Compound & Symmetry & Case & Method & Remark & Result \\
\hline
hydroxylated alpha-Al2O3 (0001) carrying 15.3 × 10¹⁴ bridging OH/cm² & - & band of the Al-O stretch of OH bonded to two Al and Hf (one mode per cell) at the reacting site before the step O-HfCl3* + H2O → O-HfCl2(OH)* + HCl (earlier: HfCl4 binds at O-H and loses Cl as HCl), 1.4 nm² cell & rev-vdW-DF2 & such values missed their lab check in r2SCAN+rVV10; less sure, as it couples to atoms that were held & wave number (harmonic) 615 1/cm \\
GaP (F-43m) with Te on 1.56% of the P sites (3.9×10²⁰ cm⁻³) & - & periodic array of neutral dopants, at the undoped r2SCAN lattice, no spin-orbit coupling & LAK on r²SCAN geometries & the same calculation in HSE06 missed its lab check & optical effective mass of the undoped host in the rigid-band approximation at the same electron concentration 0.400 m0; unscreened plasmon energy of the undoped host at matched electron density in the rigid-band approximation (RBA) 1.15 eV \\
hydrogenated amorphous silicon carbide (SiC:H) with 42% H (modelled as Si40C44H60) & - & reaction Si-Si + H2S → Si-SH + H-Si of one molecule with one Si-Si bond, at one 2.21 Å bond picked for a low transition state, with the attacked Si bonded to 1 H, 2 C and 1 Si, and the leaving Si to 3 C and 1 Si at angles of 88°, 100° and 115° to the bond & rev-vdW-DF2 on r²SCAN+rVV10 geometries & the same calculation in r2SCAN+rVV10 missed its lab check on reaction energies; the glass is a bond-switching model; other bonds change too; the attacked bond doesn't fully break & overall reaction energy from the free gas molecule and guest-free glass to the product (negative if downhill) 1.01 eV \\
SiO2 on Si0.75Ge0.25(001) coherently strained to Si & - & Si dangling bond (backed by two Si and one Ge, a model of the Pb1 centre) near the interface, 1.0 Å into the Si0.75Ge0.25 from interface 1, total charge 0, reaction: Si-F → bare Si + F in a nearby bond & RPBE + transition-state theory with a kT/h prefactor & one path at one site in one model; the bonds that change differ from those named; not checked against measurements & log10(forward rate / 1 s⁻¹) at 125 °C -12.4; log10(forward rate / 1 s⁻¹) at 400 °C -1.8; lg kr at 125 °C, kr in s⁻¹ 9.0; lg kr at 400 °C, kr in s⁻¹ 10.8 \\
reaction Al(MeCp)I2* → Al(MeCp)I* + I* on Al-terminated D023-ZrAl3(110) & - & - & harmonic transition-state theory on r²SCAN+rVV10//rev-vdW-DF2 & the same calculation in rev-vdW-DF2 missed its lab check on barriers & log10 of the forward rate constant in s⁻¹ at 200 °C 11.2; log10 of the forward rate constant in s⁻¹ at 300 °C 11.5; log10 of the forward rate constant in s⁻¹ at 400 °C 11.7; log10 of the reverse reaction rate per site in s⁻¹ at unit coverages and 300 °C 8.0; base-10 logarithm of the reactive sticking coefficient at 300 °C 0.0 \\
first transition state in the aqueous cleavage of the Si-N bond of Si(OSi(OH)3)(OH)2-NHSiH3 (a cluster model of nitride with silica on it) by HF with HCl & - & 3 further explicit waters, etchant at 1 mol/L, its parts already together, associative path; at this point: Si-F forms and H transfer & ωB97M-V/SMD//B3LYP-D4 & - & Si(central)–N(leaving) Wiberg index 0.51; IAO atomic charge at the Si centre 1.90 e; IAO charge on the leaving N -0.95 e; Si-F Wiberg bond order (forming bond) 0.18 \\
HfSiO4 & I41/amd & substitutional Fe on the Hf site, net spin 7 μB at charge +1 and 6 μB at charge 0, in a metastable form at charge 0 & DD-r²SCAN & - & mass-weighted lattice relaxation ΔQ between the +1 and 0 charge states 3.42 amu^½ Å; largest shift in atomic position between the relaxed +1 and 0 charge states 0.29 Å \\
gaseous pyrrolidine & - & - & binary-encounter-Bethe (BEB) theory on G0W0 levels//ωB97X-D3(BJ) & not checked against measurements & total cross section for ionization by electron impact at 10 eV 0.110 Å²; total cross section for ionization by electron impact at 12 eV 0.390 Å²; total cross section for ionization by electron impact at 15 eV 1.74 Å²; total cross section for ionization by electron impact at 20 eV 4.67 Å²; total cross section for ionization by electron impact at 30 eV 9.16 Å²; total cross section for ionization by electron impact at 50 eV 12.9 Å² \\
C & Fd-3m & substitutional vanadium dopant, charge 0, spin 1/2, about D2d symmetry & HSE06 & - & sum of C atomic spin populations 0.09 electrons; sum of V atomic spin populations 0.91 electrons \\
amorphous HfF4 (a-HfF4) & - & ligand transfer F* + SiBr4 → Br* + SiFBr3, which hands Br to a top Hf atom (originally bonded to 6 F), 1.39 nm² cell & r²SCAN+rVV10 & one site of one small amorphous model & Bader charge of the reacting F atom at the transition state -0.85 e; Bader charge of the reacting Hf atom at the transition state 2.83 e; Bader charge of the reacting Si atom at the transition state 2.72 e; Bader charge of the reacting Br atom at the transition state -0.54 e \\
amorphous In-Ga-Zn-O (In:Ga:Zn = 10:1:1) & - & O atom (of a hydroxyl; neighbours In at 2.17 Å (which has 6 O), Ga at 2.28 Å (6 O), In at 2.35 Å (5 O); H at 0.979 Å; 0.98 Å from the defect) at interstitial H (charge -1; as a hydroxyl; nearest metals In at 2.5 Å, In at 2.7 Å, In at 2.8 Å, Ga at 2.8 Å and Ga at 2.9 Å) & r2SCAN & such values missed their lab check; a learned potential made the glass; it may ionize in a larger cell; metals trap two of the electrons, and in HSE06 such forms are almost never as stable as charge +1 & ¹⁷O NMR quadrupolar coupling parameter C_Q -5.36 MHz; quadrupolar asymmetry parameter ηQ 0.76 \\
reaction Rh(CH2CHCHCH2)(Cp)* + H* → Rh(CH2CHCHCH2)* + CpH* on Rh(111) precovered with 12.7 H per nm² & - & 1.57 nm² cell & rev-vdW-DF2 & this method missed its lab check on clean surfaces' barriers; an adsorbate's ring lies on the surface, and has nearly left its metal; an adsorbed state may be short-lived; the barrier may be too low, as DFT didn't follow the whole path & activation barrier from reactants adsorbed at infinite separation 0.75 eV \\
hydroxylated m-ZrO2 (001) surface, bridging OH density 7.5 nm⁻², following replacement of 5.6 OH nm⁻² by Cl & - & 1.07 nm² cell & r²SCAN+rVV10 & from a provisional projection & mean ICOHP of the intact Zr–O back bonds before modification, for surface Zr bonded to 1 Cl of the added atoms -4.03 eV; average Zr-O back-bond ICOHP after surface modification (unbroken bonds, surface Zr with 1 added Cl) -4.49 eV \\
HfB2 & P6/mmm & Ca dissolved, rich limits set by the pure elements or spontaneous vacancies, ignoring other compounds & PBEsol on r²SCAN geometries & the same calculation in r2SCAN missed its lab check; may not be converged with the cell's size; this route is in doubt & Hf-rich equilibrium activation enthalpy of diffusion via V_Hf, with its most stable site as the zero of energy 11.80 eV; B-rich equilibrium activation enthalpy of diffusion via V_Hf, with its most stable site as the zero of energy 8.56 eV \\
Ti2N & P42/mnm & interstitial S atom, most stable site, S takes a site of N and pushes that atom out, S next to 6 Ti, host N displaced off the lattice sites, S taken from H2S with release of H2 & RPBE on rescaled r²SCAN geometries & not checked against measurements; the lowest interstitial has a host atom off its site, which may take a high barrier to reach; in the undisturbed crystal it would dissolve less, bind to vacancies more strongly and perhaps move faster & solution energy E_sol excluding zero-point energy 0.48 eV; dissolution energy with r2SCAN zero-point correction 0.43 eV \\
2nd intermediate of water cleaving the Si–Ge bond of SiH2(GeH3)–GeH3 (cluster model, SiGe) in aqueous solution & - & 6 further explicit waters, in pure water, associative path; at this point: with the bond broken and a new group on the center & ωB97M-V/SMD//B3LYP-D4 & - & IAO atomic charge at the Si centre 0.86 e; IAO charge on the leaving Ge -0.34 e; Wiberg bond order of the new Si–O bond 0.72 \\